First-principles data

When a zinc–vacancy defect pair ($\mathrm{Zn_{Ga}}$–$\mathrm{v_{As}}$) in zincblende GaAs (F$\bar{4}$3m, #216) (overall spin moment 1 μB when the defect charge is +1, 0 μB when it is 0, metastable arrangement when it is 0) is calculated with HISS (remark: one charge is never the lowest (negative U); from an extrapolated curve; such values missed their lab check), the ΔE$_{rel}$ at q = +1, initial geometry q = 0 is 0.86 eV.
When a nitrogen–oxygen defect pair ($\mathrm{N_{C}}$–$\mathrm{O_{C}}$) in 4H-SiC (P6$_{3}$mc, #186) (one C(h) and one C(k) site, total magnetic moment 0 μB in charge state +1 and 1 μB in charge state 0, metastable configuration for charge +1) is calculated with HSE06 (remark: one charge is never the lowest (negative U); such values missed their lab check), the ΔE$_{rel}$ at q = +1, initial geometry q = 0 is 0.99 eV, the Huang–Rhys factor for lattice relaxation after the charge-state change 0 → +1, evaluated in charge state +1 is 22, the effective phonon energy ħΩ in charge state +1, along the +1/0 configuration coordinate is 43 meV, the effective phonon energy ħΩ in charge state 0, along the +1/0 configuration coordinate is 34 meV and the emission FWHM at 0 K for hole capture in charge state 0 is 0.36 eV.
When platinum at the magnesium position ($\mathrm{Pt_{Mg}}$) in B1 MgO (spin magnetic moments of 1 and 0 μB in charge states -1 and -2, respectively) is calculated with HSE06 (remark: such values missed their lab check), the ΔE$_{rel}$ at q = -1, initial geometry q = -2 is 2.38 eV and the ΔE$_{rel}$ at q = -2, initial geometry q = -1 is 1.98 eV.
We ran r²SCAN on a sulfur–hydrogen defect pair ($\mathrm{S_{O}}$–$\mathrm{H_{i}}$) in α-quartz SiO$_{2}$ (overall spin moment 1 μB when the defect charge is +2, 0 μB when it is +1, metastable arrangement when it is +1) (remark: the same atoms are lower as another defect; the pair isn't bound at some charges; one charge would lose its carrier to a band; from an extrapolated curve; such values missed their lab check) and found that its ΔE$_{rel}$ at q = +2, initial geometry q = +1 is 0.85 eV and its Huang–Rhys factor for lattice relaxation after the charge-state change +1 → +2, evaluated in charge state +2 is 22.
We ran HSE06 on an oxygen–oxygen defect pair ($\mathrm{O_{i}}$–$\mathrm{O_{i}}$) in ZnGaInO$_{4}$ (P2/m, #10) (cation-ordered cell, M = 0 μB at charge +2, M = 1 μB at charge +1, metastable structure in charge state +2) (remark: a lower electronic state was found; one charge is never the lowest (negative U); the pair isn't bound at some charges; from an extrapolated curve; such values missed their lab check) and found that its ΔE$_{rel}$ at q = +1, initial geometry q = +2 is 3.76 eV.
We ran r²SCAN on interstitial Zr in monoclinic ZrO2 (P21/c) (net spin 0 μB at charge 0 and 1 μB at charge -1, in a metastable form at charge 0) (remark: such values missed their lab check) and found that its ΔE$_{rel}$ at q = 0, initial geometry q = -1 is 0.67 eV.
When C on O's site in HfO2 (Pca21) (on the O site with 4 Hf neighbours at a mean 2.18 Å, net spin 0 μB at charge +4 and 1 μB at charge +3, in a metastable form at charge +4) is calculated with r²SCAN (remark: it has rearranged away from the named sites; such values missed their lab check), the ΔE$_{rel}$ at q = +4, initial geometry q = +3 is 1.37 eV, the Huang–Rhys factor for lattice relaxation after the charge-state change +3 → +4, evaluated in charge state +4 is 43, the effective phonon energy ħΩ in charge state +4, along the +4/+3 configuration coordinate is 27 meV, the ΔE$_{rel}$ at q = +3, initial geometry q = +4 is 1.43 eV, the Huang–Rhys factor for lattice relaxation after the charge-state change +4 → +3, evaluated in charge state +3 is 40 and the effective phonon energy ħΩ in charge state +3, along the +4/+3 configuration coordinate is 31 meV.
We ran HSE06 on a carbon–vacancy defect pair ($\mathrm{C_{N}}$–$\mathrm{v_{N}}$) in beta-Si$_{3}$N$_{4}$ (P6$_{3}$/m, #176) (at N sites with 3 Si neighbors (average 1.73 Å) and 3 Si neighbors (average 1.74 Å), spin moment 0 μB in the 0 charge state and 1 μB in the -1 charge state) (remark: such values missed their lab check) and found that its ΔE$_{rel}$ at q = 0, initial geometry q = -1 is 1.15 eV and its ΔE$_{rel}$ at q = -1, initial geometry q = 0 is 1.58 eV.
When a gold–sulfur defect pair ($\mathrm{Au_{Si}}$–$\mathrm{S_{Si}}$) in diamond cubic Si (spin magnetic moments of 1 and 0 μB in charge states 0 and -1, respectively) is calculated with r²SCAN (remark: from an extrapolated curve; such values missed their lab check), the ΔE$_{rel}$ at q = 0, initial geometry q = -1 is 0.12 eV and the Huang–Rhys factor for lattice relaxation after the charge-state change -1 → 0, evaluated in charge state 0 is 7.8.
When O on C's site next to a vacancy of C in C (Fd-3m) (net spin 2 μB at charge 0 and 3 μB at charge -1) is calculated with r²SCAN (remark: a lower electronic state was found; the spin is unsure; such values missed their lab check), the ΔE$_{rel}$ at q = 0, initial geometry q = -1 is 0.41 eV, the Huang–Rhys factor for lattice relaxation after the charge-state change -1 → 0, evaluated in charge state 0 is 5.4, the effective phonon energy ħΩ in charge state 0, along the 0/-1 configuration coordinate is 76 meV, the ΔE$_{rel}$ at q = -1, initial geometry q = 0 is 1.22 eV, the Huang–Rhys factor for lattice relaxation after the charge-state change 0 → -1, evaluated in charge state -1 is 16 and the effective phonon energy ħΩ in charge state -1, along the 0/-1 configuration coordinate is 78 meV.
When calcium at the tin position ($\mathrm{Ca_{Sn}}$) in cassiterite (SnO$_{2}$) (spin magnetic moments of 2 and 1 μB in charge states 0 and -1, respectively) is calculated with HISS (remark: such values missed their lab check), the ΔE$_{rel}$ at q = 0, initial geometry q = -1 is 1.36 eV, the Huang–Rhys factor for lattice relaxation after the charge-state change -1 → 0, evaluated in charge state 0 is 42, the effective phonon energy ħΩ in charge state 0, along the 0/-1 configuration coordinate is 28 meV, the ΔE$_{rel}$ at q = -1, initial geometry q = 0 is 1.44 eV, the Huang–Rhys factor for lattice relaxation after the charge-state change 0 → -1, evaluated in charge state -1 is 40 and the effective phonon energy ħΩ in charge state -1, along the 0/-1 configuration coordinate is 32 meV.
We ran HISS on C on O's site in HfZrO4 (Pc) (on the O site with 2 Hf + 2 Zr neighbours at a mean 2.19 Å, net spin 0 μB at charge +2 and 1 μB at charge +1, in a metastable form at charge +1) (remark: it has rearranged away from the named sites; one charge is never the lowest (negative U); such values missed their lab check) and found that its ΔE$_{rel}$ at q = +2, initial geometry q = +1 is 1.18 eV, its Huang–Rhys factor for lattice relaxation after the charge-state change +1 → +2, evaluated in charge state +2 is 38, its effective phonon energy ħΩ in charge state +2, along the +2/+1 configuration coordinate is 26 meV, its ΔE$_{rel}$ at q = +1, initial geometry q = +2 is 1.11 eV, its Huang–Rhys factor for lattice relaxation after the charge-state change +2 → +1, evaluated in charge state +1 is 34 and its effective phonon energy ħΩ in charge state +1, along the +2/+1 configuration coordinate is 27 meV.
When platinum at the indium position ($\mathrm{Pt_{In}}$) in ZB InP (spin magnetic moments of 3 and 2 μB in charge states 0 and -1, respectively) is calculated with HISS (remark: the spin is unsure; such values missed their lab check), the ΔE$_{rel}$ at q = 0, initial geometry q = -1 is 0.24 eV, the Huang–Rhys factor for lattice relaxation after the charge-state change -1 → 0, evaluated in charge state 0 is 19, the effective phonon energy ħΩ in charge state 0, along the 0/-1 configuration coordinate is 12 meV, the ΔE$_{rel}$ at q = -1, initial geometry q = 0 is 0.20 eV, the Huang–Rhys factor for lattice relaxation after the charge-state change 0 → -1, evaluated in charge state -1 is 16 and the effective phonon energy ħΩ in charge state -1, along the 0/-1 configuration coordinate is 11 meV.
We ran DD-r2SCAN on a missing boron atom ($\mathrm{v_{B}}$) in hexagonal BN (overall spin moment 1 μB when the defect charge is -2, 0 μB when it is -3, metastable arrangement when it is -3) (remark: an unsure charge correction; such values missed their lab check) and found that its ΔE$_{rel}$ at q = -2, initial geometry q = -3 is 0.65 eV, its Huang–Rhys factor for lattice relaxation after the charge-state change -3 → -2, evaluated in charge state -2 is 16, its effective phonon energy ħΩ in charge state -2, along the -2/-3 configuration coordinate is 36 meV, its ΔE$_{rel}$ at q = -3, initial geometry q = -2 is 0.56 eV, its Huang–Rhys factor for lattice relaxation after the charge-state change -2 → -3, evaluated in charge state -3 is 14 and its effective phonon energy ħΩ in charge state -3, along the -2/-3 configuration coordinate is 33 meV.
We ran r²SCAN on As on O's site in wurtzite ZnO (P63mc) (net spin 2 μB at charge +1 and 1 μB at charge 0) (remark: such values missed their lab check) and found that its ΔE$_{rel}$ at q = +1, initial geometry q = 0 is 0.48 eV, its Huang–Rhys factor for lattice relaxation after the charge-state change 0 → +1, evaluated in charge state +1 is 17, its effective phonon energy ħΩ in charge state +1, along the +1/0 configuration coordinate is 20 meV, its ΔE$_{rel}$ at q = 0, initial geometry q = +1 is 0.53 eV, its Huang–Rhys factor for lattice relaxation after the charge-state change +1 → 0, evaluated in charge state 0 is 18 and its effective phonon energy ħΩ in charge state 0, along the +1/0 configuration coordinate is 22 meV.
When bismuth at the lanthanum position ($\mathrm{Bi_{La}}$) in A-La$_{2}$O$_{3}$ (overall spin moment 0 μB when the defect charge is 0, 1 μB when it is -1, metastable arrangement when it is 0) is calculated with r²SCAN (remark: one charge is never the lowest (negative U); such values missed their lab check), the ΔE$_{rel}$ at q = 0, initial geometry q = -1 is 1.31 eV, the Huang–Rhys factor for lattice relaxation after the charge-state change -1 → 0, evaluated in charge state 0 is 55, the effective phonon energy ħΩ in charge state 0, along the 0/-1 configuration coordinate is 20 meV and the effective phonon energy ħΩ in charge state -1, along the 0/-1 configuration coordinate is 20 meV.
When F on N's site next to Sc on Ga's site in wurtzite GaN (P63mc) (net spin 0 μB at charge +2 and 1 μB at charge +1) is calculated with HISS (remark: one charge is never the lowest (negative U); from an extrapolated curve; such values missed their lab check), the ΔE$_{rel}$ at q = +1, initial geometry q = +2 is 1.64 eV.
We ran HSE06 on W on Al's site in α-Al2O3 (R-3c) (net spin 0 μB at charge -3 and 1 μB at charge -4) (remark: one charge is never the lowest (negative U); an unsure charge correction; a lower state was found; such values missed their lab check) and found that its ΔE$_{rel}$ at q = -3, initial geometry q = -4 is 1.76 eV.
We ran r²SCAN on N on O's site next to a vacancy of In in bixbyite In2O3 (Ia-3) (on the In site with 6 O neighbours at a mean 2.19 Å, net spin 1 μB at charge +3 and 0 μB at charge +2) (remark: it has rearranged away from the named sites; one charge is never the lowest (negative U); the same atoms are lower as another defect; one charge would lose its carrier to a band; from an extrapolated curve; such values missed their lab check) and found that its ΔE$_{rel}$ at q = +3, initial geometry q = +2 is 0.48 eV and its Huang–Rhys factor for lattice relaxation after the charge-state change +2 → +3, evaluated in charge state +3 is 15.
We ran DD-r2SCAN on P on Ge's site next to a vacancy of Si in zinc-blende SiGe (F-43m) (an ordered alloy, net spin 1 μB at charge 0 and 2 μB at charge -1) (remark: the spin is unsure; such values missed their lab check) and found that its ΔE$_{rel}$ at q = 0, initial geometry q = -1 is 0.13 eV, its Huang–Rhys factor for lattice relaxation after the charge-state change -1 → 0, evaluated in charge state 0 is 13, its effective phonon energy ħΩ in charge state 0, along the 0/-1 configuration coordinate is 10 meV, its ΔE$_{rel}$ at q = -1, initial geometry q = 0 is 0.15 eV, its Huang–Rhys factor for lattice relaxation after the charge-state change 0 → -1, evaluated in charge state -1 is 14 and its effective phonon energy ħΩ in charge state -1, along the 0/-1 configuration coordinate is 10 meV.
We ran HISS on hafnium at the gallium position ($\mathrm{Hf_{Ga}}$) in zincblende GaP (spin magnetic moments of 0 and 1 μB in charge states +1 and 0, respectively) (remark: such values missed their lab check) and found that its ΔE$_{rel}$ at q = +1, initial geometry q = 0 is 0.10 eV, its Huang–Rhys factor for lattice relaxation after the charge-state change 0 → +1, evaluated in charge state +1 is 3.9, its effective phonon energy ħΩ in charge state +1, along the +1/0 configuration coordinate is 23 meV, its ΔE$_{rel}$ at q = 0, initial geometry q = +1 is 0.10 eV, its Huang–Rhys factor for lattice relaxation after the charge-state change +1 → 0, evaluated in charge state 0 is 3.8 and its effective phonon energy ħΩ in charge state 0, along the +1/0 configuration coordinate is 23 meV.
When a sulfur–vacancy defect pair ($\mathrm{S_{N}}$–$\mathrm{v_{Al}}$) in wurtzite AlN (spin magnetic moments of 1 and 0 μB in charge states -1 and -2, respectively) is calculated with HISS (remark: such values missed their lab check), the ΔE$_{rel}$ at q = -1, initial geometry q = -2 is 0.88 eV, the Huang–Rhys factor for lattice relaxation after the charge-state change -2 → -1, evaluated in charge state -1 is 13, the effective phonon energy ħΩ in charge state -1, along the -1/-2 configuration coordinate is 59 meV, the ΔE$_{rel}$ at q = -2, initial geometry q = -1 is 0.90 eV, the Huang–Rhys factor for lattice relaxation after the charge-state change -1 → -2, evaluated in charge state -2 is 13 and the effective phonon energy ħΩ in charge state -2, along the -1/-2 configuration coordinate is 63 meV.
When nitrogen at the oxygen position ($\mathrm{N_{O}}$) in anatase (TiO$_{2}$) (overall spin moment 2 μB when the defect charge is +3, 1 μB when it is +2, metastable arrangement when it is +3) is calculated with HISS (remark: one charge is never the lowest (negative U); a lower electronic state was found; such values missed their lab check), the ΔE$_{rel}$ at q = +3, initial geometry q = +2 is 1.86 eV and the ΔE$_{rel}$ at q = +2, initial geometry q = +3 is 1.81 eV.
We ran DD-r2SCAN on silicon at the yttrium position ($\mathrm{Si_{Y}}$) in cubic Y$_{2}$O$_{3}$ (Ia$\bar{3}$, #206) (Y site, CN = 6 (O), d$_{avg}$ = 2.28 Å, M = 0 μB (q = -1), 1 μB (q = -2), metastable at q = -2) (remark: it has rearranged away from the named sites; such values missed their lab check) and found that its ΔE$_{rel}$ at q = -1, initial geometry q = -2 is 1.34 eV, its Huang–Rhys factor for lattice relaxation after the charge-state change -2 → -1, evaluated in charge state -1 is 36, its effective phonon energy ħΩ in charge state -1, along the -1/-2 configuration coordinate is 33 meV and its effective phonon energy ħΩ in charge state -2, along the -1/-2 configuration coordinate is 32 meV.